First-principles data

Crystal; Symmetry; Functional; Remark; Result
Mn2Nb3VO12; Pc; r2SCAN+U; -; "energy above the hull (EAH) 10 meV/atom; mass density 5.10 g/cm³"
Cd2O(OH)2; P-3m1; DFT-HSE06; -; "calculated smallest valence-to-conduction band separation at the same k-point 2.24 eV; calculated E_gap with SO coupling 2.21 eV"
WFe3; Immm; DFT-r2SCAN; -; "real part of the dielectric function at 633 nm 4.7; imaginary part of the relative permittivity at 633 nm 29"
AcH(CN2); Cmcm; DFT-r2SCAN; -; "mean net atomic charge of Ac from Bader analysis 2.25 e; mean net atomic charge of C from Bader analysis 1.72 e; mean net atomic charge of N from Bader analysis -1.65 e; mean net atomic charge of H from Bader analysis -0.68 e"
Mn2Ni5Sn; Pbam; DFT-r2SCAN; -; "mean Mn Bader volume 10.8 Å^3; mean Ni Bader volume 12.4 Å^3; mean Sn Bader volume 16.2 Å^3"
PrRhO3; Pnma; DFT-r2SCAN; 4f levels left out; "energy above the hull (EAH) 0.0 meV/atom; mass density 7.83 g/cm³"
SrSnSe2; P4/mmm; r2SCAN+rVV10; -; "hole eff. mass (ab plane) 0.054 m0; c-axis hole effective mass 0.068 m0"
Tl3(B12H12)Cl; R-3m; DFT-r2SCAN; -; "mean Tl Bader volume 31.1 Å^3; mean B Bader volume 6.5 Å^3; mean H Bader volume 9.4 Å^3; mean Cl Bader volume 33.9 Å^3"
Tl4Mn3Cl10; I4/mmm; r2SCAN+U+rVV10; -; formation energy from the elements -1.43 eV atom⁻¹
V2MnCo9; P4/mmm; DFT-r2SCAN; -; "principal component of the electric field gradient at the vanadium site -0.22 ×10²¹ V/m²; V-site field-gradient asymmetry parameter 0.00; size of the V NMR quadrupolar coupling C_Q 0.273 MHz; maximum vanadium nuclear quadrupole resonance (NQR) frequency 0.058 MHz; principal component of the electric field gradient at the manganese site 0.71 ×10²¹ V/m²; Mn-site field-gradient asymmetry parameter 0.00"
AgGaOS; P21/c; DFT-r2SCAN; -; "silver 4d occupation number per atom 9.8; Ag 4d-band center vs. VBM (occupied states) -3.43 eV; gallium 4s occupation number per atom 0.7; Ga 4s-band center vs. VBM (occupied states) -7.33 eV; gallium 4p occupation number per atom 0.8; Ga 4p-band center vs. VBM (occupied states) -4.41 eV"
CsIn3O5; Pnma; DFT-r2SCAN; -; "minimum In–O interatomic distance 2.08 Å; minimum Cs–O interatomic distance 3.04 Å"
C16H16Br2O4S2; C2/c; r2SCAN+rVV10; -; "mean net atomic charge of C from Bader analysis 0.18 e; mean net atomic charge of H from Bader analysis 0.05 e; mean net atomic charge of O from Bader analysis -1.09 e; mean net atomic charge of S from Bader analysis 0.32 e; mean net atomic charge of Br from Bader analysis 0.00 e"
Cs2Mn(SO4)F3; P21/c; DFT-HSE06; -; calculated smallest valence-to-conduction band separation at the same k-point 3.68 eV
VCo2Al3; P4/mmm; DFT-r2SCAN; -; "unscreened intraband plasma energy 2.78 eV; lowest of the three principal unscreened plasma energies 1.99 eV; first (lowest) plasmon energy 18.75 eV; plasmonic quality factor −ε_1/ε_2 at 633 nm 0.01; solar absorptance α_s (opaque) 44 %; luminous transmittance of a 10 nm thick film 21 %"
C10H8BrNO2; P-1; r2SCAN+rVV10 shifted to the HSE06 gap; -; "threshold energy for direct absorption of 1 per micrometer 3.98 eV; calculated energy difference ΔE (absorption onset minus band gap) 0.20 eV; threshold energy for direct absorption of 10 per micrometer 4.16 eV; optical absorption coefficient for vertical transitions at a wavelength of 589 nm 0.00 per μm; ideal solar conversion efficiency of a 0.5 micron thick PV cell without phonon-assisted absorption 0.1 %"
RbH2AsO3Se; Cm; DFT-r2SCAN; -; "m_e* (DOS) 0.58 m0; N_c at room temperature 1.1e+19 cm⁻³; energy separation to the next conduction band 2.39 eV; hole effective mass 4.8 m0; m_dh* 10 m0; valence-band effective DOS at room temperature 8.3e+20 cm⁻³"
epsilon-GaTe; P-6m2; r2SCAN+rVV10; -; Te 5p-band center vs. VBM (occupied states) -3.16 eV
Ti5ZnSb3; P63/mcm; DFT-r2SCAN; -; "unscreened intraband plasma energy 2.32 eV; lowest of the three principal unscreened plasma energies 2.26 eV; first (lowest) plasmon energy 17.65 eV; solar absorptance α_s (opaque) 46 %; luminous transmittance of a 10 nm thick film 31 %; hyperbolic bandwidth 0.00 eV"
CaYCuSi3; Fmmm; DFT-r2SCAN; -; absorptive part ε_2 of the interband dielectric function averaged from 800 to 2500 nm 14
Mg2Cu3; Cmce; DFT-r2SCAN; -; "mean net atomic charge of Mg from Bader analysis 1.53 e; mean net atomic charge of Cu from Bader analysis -1.02 e"
Nd2Fe2Si2C; C2/m; DFT-r2SCAN; -; (ρλ)_max (worst transport axis) 90.5 ×10⁻¹⁶ Ω m²
La5CoZn2; Pbam; DFT-r2SCAN; -; "minimum La–Co interatomic distance 2.44 Å; minimum La–Zn interatomic distance 3.06 Å"
Mg8Ir2Bi; Cm; DFT-r2SCAN; -; "minimum Mg–Ir interatomic distance 2.68 Å; nearest-neighbour Mg–Mg distance 2.76 Å; minimum Mg–Bi interatomic distance 2.88 Å"